Simulation summary

compound, symmetry, system, theory, remark, result
mercurous sulphate, P2/c, -2% (001) biaxial strain, r2SCAN+D3(BJ), -, longest distance from O to its first shell of neighbours 1.508 Å; strain normal to the (001) plane 2.655 %
alpha-cadmium(II) sulfate, -, -, PBE, -, longest distance from O to its first shell of neighbours 1.512 Å
Ge2N2O, Cmc21, -, PBEsol, -, longest distance from O to its first shell of neighbours 1.768 Å
TaNbO5, P2/m, +0.75% (001) biaxial strain, PBE, -, longest distance from O to its first shell of neighbours 1.940 Å; strain normal to the (001) plane -0.423 %
Nb2WVO8, C2/m, -0.8% biaxial strain in the (100) plane, PBE, not the ground state, longest distance from O to its first shell of neighbours 2.070 Å; strain normal to the (100) plane 0.935 %
perovskite-type rubidium niobate, Amm2, -4.5% (001) biaxial strain, PBEsol, -, longest distance from O to its first shell of neighbours 1.933 Å; strain normal to the (001) plane 3.605 %
aluminum orthotantalate, Cmc21, -, PBE, -, longest distance from O to its first shell of neighbours 2.011 Å
Ba2ScTaO6, Amm2, uniaxial strain ε = -0.5% along [010], PBE, -, longest distance from O to its first shell of neighbours 2.192 Å; mean transverse strain 0.100 %
TaNbV2O10, Amm2, +3% (001) biaxial strain, PBE, -, longest distance from O to its first shell of neighbours 1.997 Å; strain normal to the (001) plane -1.518 %
lutetium orthoaluminate, Imma, -, r2SCAN, -, longest distance from O to its first shell of neighbours 1.920 Å
NbRuO4, Cmmm, -1% (010) biaxial strain, r2SCAN, -, longest distance from O to its first shell of neighbours 2.035 Å; strain normal to the (010) plane 0.470 %
plumbous oxide, Pmn21, +0.75% (010) biaxial strain, rev-vdW-DF2, -, longest distance from O to its first shell of neighbours 2.398 Å; strain normal to the (010) plane -0.445 %
EuSrO2, P2/m, +1.2% uniaxial strain along [001], PBE, -, longest distance from O to its first shell of neighbours 2.611 Å; mean transverse strain -0.280 %
In2AlGaO6, Cm, +1.5% (001) biaxial strain, PBEsol, -, longest distance from O to its first shell of neighbours 1.877 Å; strain normal to the (001) plane -0.957 %
YScO3, Pnma, -, PBE, -, longest distance from O to its first shell of neighbours 2.554 Å
high-temperature clinoenstatite (magnesium metasilicate), -, +1% (010) biaxial strain, PBE, -, longest distance from O to its first shell of neighbours 1.695 Å; strain normal to the (010) plane -0.705 %
calcium iridate, Cmcm, external pressure of 16 GPa, PBE, -, longest distance from O to its first shell of neighbours 2.031 Å; change in volume -8.102 %
Sr2OCl2, Cmmm, at 1.5 GPa, r2SCAN, -, longest distance from O to its first shell of neighbours 2.396 Å; change in volume -3.203 %
SnSi2O6, C2, +0.75% (001) biaxial strain, PBEsol, -, longest distance from O to its first shell of neighbours 1.648 Å; strain normal to the (001) plane -0.298 %
YNbO4, Cmmm, -, PBEsol, -, longest distance from O to its first shell of neighbours 2.045 Å
GeSi2O6, C2, "under biaxial strain of +3% in the (001) plane, other dimensions fixed", PBEsol, doubtful, longest distance from O to its first shell of neighbours 1.760 Å
ScSn2BiO6, Imm2, external pressure of 2 GPa, PBE, -, longest distance from O to its first shell of neighbours 2.207 Å; change in volume -3.124 %
gallium orthoniobate, C2/m, -0.75% (010) biaxial strain, PBEsol, -, longest distance from O to its first shell of neighbours 2.162 Å; strain normal to the (010) plane 0.613 %
m-hafnium dioxide, -, uniaxial strain ε = +3% along [010], PBE, -, longest distance from O to its first shell of neighbours 2.285 Å; mean transverse strain -1.146 %
zinc tin trioxide, C2/m, uniaxial strain ε = +3.6% along [010], PBEsol, -, longest distance from O to its first shell of neighbours 2.238 Å; mean transverse strain -1.124 %
MgZnSiO4, Imma, uniaxial strain ε = -1.2% along [001], PBEsol, -, longest distance from O to its first shell of neighbours 1.669 Å; mean transverse strain 0.389 %
TiIrO4, Cmmm, -, PBE, -, longest distance from O to its first shell of neighbours 1.999 Å
Sn3SiO8, Cmmm, +3% (100) biaxial strain, PBE, -, longest distance from O to its first shell of neighbours 2.078 Å; strain normal to the (100) plane -1.211 %
hafnium zirconate, Pc, -0.5% (001) biaxial strain, r2SCAN, -, longest distance from O to its first shell of neighbours 2.263 Å; strain normal to the (001) plane 0.315 %
Ta2O5, Pmmn, -1.5% biaxial strain in the (001) plane, PBE, -, longest distance from O to its first shell of neighbours 2.191 Å; strain normal to the (001) plane 1.020 %
GeHfO3, Amm2, external pressure of 9 GPa, PBE, -, longest distance from O to its first shell of neighbours 2.035 Å; change in volume -6.273 %
Mg2ZnO3, C2/m, +1.5% (001) biaxial strain, PBE, -, longest distance from O to its first shell of neighbours 2.183 Å; strain normal to the (001) plane -0.795 %